DFT (r2SCAN) gives Si-substituted InAlP2 (P-4m2, 6.25% of In atoms replaced, dopant density 6.8×10²⁰ cm⁻³) (ordered alloy, neutral dopants in a periodic supercell, undoped r2SCAN lattice parameters, without SOC) (remark: not checked against measurements) a folding-corrected band slope dE/dk at the Fermi surface relative to the undoped band's of 0.96, a retained spectral weight (unfolded band, Fermi surface) of 81 %, a Si character of the band at the Fermi surface of 7.6 % and a projection of the pristine host band onto the atom the dopant replaces, at the Fermi surface of 2.8 %.
DFT (r2SCAN) predicts that N interstitial in a TiN(001)/amorphous ZrO2/TiN(001) stack containing 5.2 additional O per nm² (interface 1, 0.9 Å from the electrode's surface plane, 8.6×10¹³ /cm²) (remark: one site in one model) has a number of electrons the electrode gains from the defect, from Bader analysis of -0.94, a length of the N atom's shortest bond, to N of 1.400 Å and a nitrogen Bader charge of -1.01 e.
r2SCAN+rVV10 predicts that SnS-type SiSe monolayer, uncharged 180° domain wall (wall initially placed between two atomic rows, two walls per 6-cell supercell) (remark: not checked against measurements; the wall may be at a saddle, and functionals differ widely) has a wall line energy γDW (negative values indicate a preference for stripes) of 206.73 meV/Å and a maximum polar displacement within a domain as a fraction of the single-domain value of 1.01.
r2SCAN+rVV10 predicts that the reaction Sn-O + H2 → Sn-H + H-O of one molecule with one Sn-O bond in amorphous phase of ZnSnO3 (at one 1.96 Å bond picked for a low product, with the attacked Sn bonded to 5 O, and the leaving O to 1 Sn and 2 Zn at angles of 110° and 112° to the bond, in the product) (remark: a learned potential made the glass; other bonds change too; reducing the cations instead may be far more favourable; the attacked bond doesn't fully break) has a distance of the departing oxygen atom from the attacked tin atom of 2.08 Å, an internuclear distance r between the target tin and the molecule's hydrogen atom that attacks it of 1.80 Å, an interatomic distance between the reacting molecule's attacking H and the migrating H of 3.25 Å and a distance between the leaving-group oxygen and the transferring hydrogen of 0.99 Å.